Computed values

Q: What does HSE06-D3(BJ)//r²SCAN+rVV10 give for the etch step (*Ge)2SiCl2 + Cl(g) → (*Ge)SiCl3 + *Ge• (Cl• breaking the Si-Ge back bond, from the Si side; once the site has reacted with 1 Cl2; Ge in place of two of the site's Si neighbours) on Si(100)-(2×1):Cl with one Cl on each dimer atom (surface area of 1.18 nm² per cell) (remark: not checked against measurements; includes the strain of a crowded layer; without the halogen atom's spin-orbit coupling)?
A: The initial-state adsorption energy E_ads (negative values indicate binding) is -0.27 eV.